Calculated properties

ωB97M-V//ωB97X-D3(BJ) gives gaseous MoCl3(OEt) (name: trichloro(ethoxo)molybdenum) a weight of Mo-centered 4d orbitals in the vertical-ionization hole orbital of 60 %, a weight of Cl-centered 3p orbitals in the vertical-ionization hole orbital of 30 %, a weight of O-centered 2p orbitals in the vertical-ionization hole orbital of 6 % and a root-mean-square orbital radius r_rms of the electron removed by vertical ionization of 1.7 Å. ωB97M-V//ωB97X-D3(BJ) gives gaseous MoCp2(NH2)2 (name: diamidobis(cyclopentadienyl)molybdenum) a weight of Mo-centered 4d orbitals in the vertical-ionization hole orbital of 77 %, a weight of C-centered 2p orbitals in the vertical-ionization hole orbital of 15 %, a weight of H-centered 1s orbitals in the vertical-ionization hole orbital of 4 % and a root-mean-square orbital radius r_rms of the electron removed by vertical ionization of 1.6 Å. ωB97M-V//ωB97X-D3(BJ) predicts that gaseous MoCl2Br2 (name: dibromodichloromolybdenum) has a weight of Mo-centered 4d orbitals in the vertical-ionization hole orbital of 58 %, a weight of Br-centered 4p orbitals in the vertical-ionization hole orbital of 21 %, a weight of Cl-centered 3p orbitals in the vertical-ionization hole orbital of 18 % and a root-mean-square orbital radius r_rms of the electron removed by vertical ionization of 1.8 Å. ωB97M-V//ωB97X-D3(BJ) predicts that gaseous Mo(CO)(PH3) (name: carbonyl(phosphine)molybdenum) (remark: a ground state's spin is unsure) has a weight of Mo-centered 4d orbitals in the vertical-ionization hole orbital of 70 %, a weight of O-centered 2p orbitals in the vertical-ionization hole orbital of 15 %, a weight of C-centered 2p orbitals in the vertical-ionization hole orbital of 10 % and a root-mean-square orbital radius r_rms of the electron removed by vertical ionization of 1.6 Å.